{"compound": "Si solute at the Σ5(310)[001] STGB in fcc Rh", "system": "lowest-energy site, one solute atom per 0.91 nm²", "method": "r2SCAN meta-GGA", "minimum Si-Rh distance from the solute [Å]": 2.37, "Q_Bader(Si solute) [e]": 0.88, "Voronoi volume of the Si solute [Å^3]": 13.3}
{"compound": "Si substituting for Rh at the Σ3 (111)[11̄0] symmetric tilt grain boundary in RhAl with the CsCl structure", "system": "lowest-energy site, one solute atom per 0.61 nm²", "method": "r2SCAN meta-GGA", "minimum Si-Rh distance from the solute [Å]": 2.35, "minimum Si-Al distance from the solute [Å]": 2.64, "Voronoi volume of the Si solute [Å^3]": 14.1}